Computed values

PBEsol+D3 predicts that a neutral gallium vacancy (site 4 of 4) in ordered GaP0.875As0.125 (space group R3, No. 146) (32-atom supercell, referenced to the pure elements) (remark: doubtful: it includes the strain energy of another functional's geometry) has an energy of formation of 2.85 eV.
LDA gives neutral antisite copper on the iridium sublattice (next to 12 Ir) in CuIr3 (space group P4/mmm, No. 123) (32-site supercell, μ_Cu at the Cu-rich limit) (remark: doubtful: it includes the strain energy of another functional's geometry) an energy of formation of 1.07 eV.
r²SCAN+SOC gives neutral antisite aluminum on the silicon sublattice (4-fold site) in AlNi4Y2Si3 (space group P-4m2, No. 115) (30-atom supercell, referenced to the pure elements) (remark: doubtful: it includes the strain energy of another functional's geometry) an energy of formation of 0.55 eV.
HSE06 gives neutral antisite magnesium on the strontium sublattice in Pd5MgSrP2 (space group P4/mmm, No. 123) (36-atom supercell, referenced to the pure elements) (remark: doubtful: it includes the strain energy of another functional's geometry) an energy of formation of 1.30 eV.